Computed values

Crystal & Symmetry & System & Method & Remark & Result & experiment \\
\hline
cubic AuAgSn & F$\bar{4}$3m & - & HSE06 & - & density of states within about 0.2 eV of the Fermi energy 0.308 states/eV per atom; mean Fermi velocity ⟨v$_{F}$⟩ 13.41 10⁵ m/s & - \\
tetragonal Sc$_{2}$MnAuC & P4/mmm & - & AM05 & not the ground state & density of states within about 0.2 eV of the Fermi energy 0.755 states/eV per atom; spin polarisation in the vicinity of the Fermi level -18.86 %; max. atomic spin moment m$_{s}$ 2.600 μ_B & - \\
cubic Gd$_{3}$YO & Pm$\bar{3}$m & 0.5 GPa & PBEsol+SOC & - & density of states within about 0.2 eV of the Fermi energy 1.169 states/eV per atom; max. atomic spin moment m$_{s}$ 6.818 μ_B; maximum absolute site-resolved orbital moment m$_{orb}$ 0.059 μ_B & - \\
tetragonal CaMnRhP$_{2}$ & I$\bar{4}$m2 & +0.5% [100] uniaxial strain & LDA & - & density of states within about 0.2 eV of the Fermi energy 0.429 states/eV per atom; E(ε) − E(0) 0.274 meV/atom; uniaxial stress (+ tensile, − compressive) 1.234 GPa & - \\
tetragonal CaAu$_{5}$Zn & I$\bar{4}$m2 & constrained to the SrAu$_{5}$Zn lattice & r2SCAN & doubtful & density of states within about 0.2 eV of the Fermi energy 0.354 states/eV per atom & - \\
Cu (copper) & - & [001], [110] shear strain component = +1.8% & vdW-DF2 & - & density of states within about 0.2 eV of the Fermi energy 0.295 states/eV per atom; mean Fermi velocity ⟨v$_{F}$⟩ 11.59 10⁵ m/s; Drude plasma energy ħω_p averaged over directions 9.037 eV; product of resistivity and electron mean free path, averaged over directions 7.071 10⁻¹⁶ Ω m²; E(ε) − E(0) 0.986 meV/atom; shear stress component 1.301 GPa & unstrained Cu (Fm-3m): plasma energy 9.3 eV (bulk) \\
tetragonal AuAg$_{2}$Sn & I$\bar{4}$m2 & - & HISS+SOC & - & density of states within about 0.2 eV of the Fermi energy 0.181 states/eV per atom; mean Fermi velocity ⟨v$_{F}$⟩ 12.49 10⁵ m/s & - \\
trigonal NiTeSe & P3m1 & constrained to the PdTeSe lattice & HISS & - & density of states within about 0.2 eV of the Fermi energy 0.357 states/eV per atom; mean Fermi velocity ⟨v$_{F}$⟩ 5.357 10⁵ m/s & - \\